Calculated properties

Task: estimate the binary-encounter-Bethe (BEB) theory on Hartree-Fock orbitals with an ωB97M-V threshold result for gaseous CH3I (name: iodomethane) (remark: not checked against measurements).
Answer: maximum total EI cross section 8.67 Å² and incident electron energy at maximum ionization cross section 58 eV

Q: What does binary-encounter-Bethe (BEB) theory on Hartree-Fock orbitals with an ωB97M-V threshold give for gaseous ZrF3(NMe2) (name: (dimethylamido)trifluorozirconium) (remark: not checked against measurements; Hartree-Fock's electronic state may differ from DFT's)?
A: The maximum total EI cross section is 13.1 Å² and the incident electron energy at maximum ionization cross section is 96 eV.

Q: What does binary-encounter-Bethe (BEB) theory on Hartree-Fock orbitals with an ωB97M-V threshold give for gaseous CoH(CO)3 (name: tricarbonylhydridocobalt) (remark: not checked against measurements; its ionization threshold is unsure; Hartree-Fock's electronic state may differ from DFT's)?
A: The maximum total EI cross section is 11.4 Å² and the incident electron energy at maximum ionization cross section is 102 eV.

Task: estimate the binary-encounter-Bethe (BEB) theory on Hartree-Fock orbitals with an ωB97M-V threshold result for gaseous ReBr2 (name: rhenium dibromide) (remark: not checked against measurements; Hartree-Fock's electronic state may differ from DFT's).
Answer: maximum total EI cross section 12.9 Å² and incident electron energy at maximum ionization cross section 62 eV

Q: What does binary-encounter-Bethe (BEB) theory on Hartree-Fock orbitals with an ωB97M-V threshold give for gaseous Cr(CO)2 (name: dicarbonylchromium) (remark: not checked against measurements; Hartree-Fock's electronic state may differ from DFT's; spin-contaminated)?
A: The maximum total EI cross section is 9.38 Å² and the incident electron energy at maximum ionization cross section is 90 eV.

Q: What does binary-encounter-Bethe (BEB) theory on Hartree-Fock orbitals with an ωB97M-V threshold give for gaseous ZnH(OEt) (name: ethoxohydridozinc) (remark: not checked against measurements)?
A: The maximum total EI cross section is 9.99 Å² and the incident electron energy at maximum ionization cross section is 84 eV.

Task: estimate the binary-encounter-Bethe (BEB) theory on Hartree-Fock orbitals with an ωB97M-V threshold result for gaseous TiF4(OMe2) (name: (dimethyl ether)tetrafluorotitanium) (remark: not checked against measurements; Hartree-Fock's electronic state may differ from DFT's).
Answer: maximum total EI cross section 12.8 Å² and incident electron energy at maximum ionization cross section 106 eV

Task: estimate the binary-encounter-Bethe (BEB) theory on Hartree-Fock orbitals with an ωB97M-V threshold result for gaseous SnMeEt (name: ethyl(methyl)tin) (remark: not checked against measurements).
Answer: maximum total EI cross section 13.4 Å² and incident electron energy at maximum ionization cross section 64 eV